Computed values

## CoSO4F (C2/c)
PBE+U results
unit-cell edge length a: 6.859 Å
lattice constant b: 7.857 Å
unit-cell edge length c: 7.266 Å
β (conventional cell): 117.1 °

## ZrWMo2N4 (P-3m1), -0.5% biaxial strain in the (11-20) plane
DFT (PBE) results
unit-cell edge length a: 2.897 Å
unit-cell edge length c: 11.55 Å
theoretical density: 10.30 g/cc
mean distance to the closest neighbouring atom: 2.182 Å
min. N–1NN distance: 2.156 Å
maximum first-shell N–neighbour separation r_max: 2.301 Å